At the r2SCAN+rVV10//rev-vdW-DF2 level, the reaction 1/2 [NiCl2]2(g) → Ni(s) + Cl2(g) (remark: this method missed its lab check, putting depositions too far uphill) shows an electronic energy change of the reaction, ΔE of 1.40 eV, a reaction Gibbs energy at 200 °C with all gaseous species at partial pressures of 1 bar of 1.28 eV, a reaction Gibbs energy at 300 °C with all gaseous species at partial pressures of 1 bar of 1.25 eV and a reaction Gibbs energy at 400 °C with all gaseous species at partial pressures of 1 bar of 1.23 eV.

At the optB88-vdW//rev-vdW-DF2 level, the reaction Mo((CH3)3CN)2(N(CH3)2)2(g) + 5 SiHCl3(g) → MoSi2(s) + 3 SiCl4(g) + 2 CH3C(CH2)CH3(g) + 4 HCN(g) + 6 H2(g) + 3 HCl(g) (remark: this method missed its lab check, putting depositions too far uphill) shows an electronic energy change of the reaction, ΔE of 10.13 eV, a reaction Gibbs energy at 200 °C with all gaseous species at partial pressures of 1 bar of 0.91 eV, a reaction Gibbs energy at 300 °C with all gaseous species at partial pressures of 1 bar of -0.69 eV and a reaction Gibbs energy at 400 °C with all gaseous species at partial pressures of 1 bar of -2.29 eV.

At the r2SCAN+rVV10//rev-vdW-DF2 level, the reaction WCl5(g) + 5 HI(g) → W(cr) + 5/2 I2(g) + 5 HCl(g) (remark: this method missed its lab check, putting depositions too far uphill) shows an electronic energy change of the reaction, ΔE of 1.00 eV, a reaction Gibbs energy at 200 °C with all gaseous species at partial pressures of 1 bar of 0.30 eV, a reaction Gibbs energy at 300 °C with all gaseous species at partial pressures of 1 bar of 0.14 eV and a reaction Gibbs energy at 400 °C with all gaseous species at partial pressures of 1 bar of -0.03 eV.